Simulation summary

When B at the Zn position in orthorhombic Cd2HgZnTe4 (No. 38) (1 in every 4 substituted) is calculated with r2SCAN+D3(BJ)-ATM (remark: doubtful), the energy of substitution is 3.50 eV. When In_{Al} in HfRhAl (Pnma) (1 in 8) is calculated with hybrid DFT (HSE06), the density of states N(E) averaged over approximately E_F ± 0.4 eV is 0.346 states/eV per atom. When NbGe2 (P3212) is calculated with HSE12, the density of states N(E) averaged over approximately E_F ± 0.4 eV is 0.271 states/eV per atom. When a neutral Ni vacancy in CoNi2 (Immm) (27-atom cell, Ni-rich) is calculated with r2SCAN+rVV10 (remark: doubtful: it includes the strain energy of another functional's geometry), the formation energy E_f is 1.83 eV. When HfZrCN (I-4m2) is calculated with DFT (PBEsol), the density of states N(E) averaged over approximately E_F ± 0.2 eV is 0.231 states/eV per atom, the modulus of rigidity (Hill average) is 193.9 GPa, the VRH Young's modulus is 466.3 GPa, the single-crystal elastic constant C11 is 567.5 GPa, the single-crystal elastic constant C12 is 109.9 GPa and the single-crystal elastic constant C13 is 106.2 GPa. We ran DFT-LDA on the (001) surface of IrPt8 (I4/mmm) (5.8 Å film) and found that its density of states N(E) averaged over approximately E_F ± 0.2 eV is 1.800 states/eV per atom. When the (10-10) surface of TiCoGe (P63mc) (6.9 Å film) is calculated with DFT-LDA, the density of states N(E) averaged over approximately E_F ± 0.2 eV is 1.210 states/eV per atom. When Pb_{Al} in WAlO4 (C2/m) (1 in 6) is calculated with DFT (r2SCAN) (remark: doubtful: two programs disagree under PBEsol), the maximum site-projected spin moment is 0.487 μ_B. We ran rVV10 on Bi substituting for Te (next to 1 V and 2 Zr) in Zr3VTe8 (R-3m) (1 in 16) and found that its cell parameter a is 7.830 Å, its lattice parameter c is 21.00 Å, its doped-site bond distance d_avg, averaged over the 3 nearest neighbours is 3.040 Å and its volumetric strain based on volume per atom is -0.376 %. We ran r2SCAN+rVV10 on Co5Ni6Cu (Cmmm) and found that its density of states N(E) averaged over approximately E_F ± 0.4 eV is 0.836 states/eV per atom, its degree of spin polarisation around E_F is -68.78 % and its maximum site-projected spin moment is 2.008 μ_B. When the (010) surface of CsRbTlBi (Imm2) (15.7 Å film) is calculated with DFT (r2SCAN), the electron affinity χ is 1.99 eV. We ran DFT (PBEsol) on the (101) facet of Ti5Te4 (I4/m) (13.8 Å film) and found that its WF is 3.65 eV. When the (001) facet of NbNi2 (Cmcm) (11.0 Å film) is calculated with DFT-LDA, the density of states N(E) averaged over approximately E_F ± 0.2 eV is 0.658 states/eV per atom. When a (10-10) surface slab of chromium monogermanide (about 12 Å thick) is calculated with HISS, the density of states N(E) averaged over approximately E_F ± 0.2 eV is 0.346 states/eV per atom. When neutral antisite vanadium on the lanthanum sublattice in MgLa2VO6 (R-3) (30-atom cell) is calculated with r2SCAN+rVV10, the cell spin magnetic moment is 5 μ_B and the maximum site-projected spin moment is 1.911 μ_B. We ran hybrid DFT (HSE06) on MgY2HfO6 (R3) and found that its theoretical widest gap in the density of states around E_F is 6.437 eV and its theoretical HOMO-LUMO gap is 6.437 eV. We ran DFT (PBEsol) on neutral V_{Br} in RbKBrI (P4/mmm) (32-atom cell) and found that its mean radial shift ⟨Δr⟩ of the defect's first neighbours (negative if inward) is 0.122 Å and its maximum host-atom displacement Δr_max is 0.257 Å. When Mo_{Al} in MAX-phase Ti2AlN (1 in 8) is calculated with DFT (PBEsol), the energy of substitution is 1.48 eV. We ran DFT (r2SCAN) on neutral In_{As} in indium(III) arsenide (32-atom cell) and found that its mean radial shift ⟨Δr⟩ of the defect's first neighbours (negative if inward) is 0.104 Å and its maximum host-atom displacement Δr_max is 0.104 Å. We ran DFT (r2SCAN) on Ba8N4BrClI2 (P2/m) (remark: doubtful) and found that its direction-averaged hole mass m_h (harmonic mean) is 1.644 m_0. When the (100) facet of TiTa2Nb2 (C2/m) (6.7 Å film) is calculated with DFT-LDA, the density of states N(E) averaged over approximately E_F ± 0.2 eV is 1.379 states/eV per atom. We ran DFT (PBEsol) on Au substituting for In (4-fold site) in Ba2Mg4In3Ga (C222) (1 in 9) and found that its energy of substitution is -0.77 eV. We ran N12 on LaAuInGa2 (Imm2) and found that its enthalpy of formation is -0.62 eV/atom. When Sn2ZrTiO6 (I4mm) is calculated with PBE0 (remark: doubtful: it includes the strain energy of another functional's geometry), the E_mix (ref. SnTiO3 and SnZrO3, both P4mm) is 9.771 meV/atom.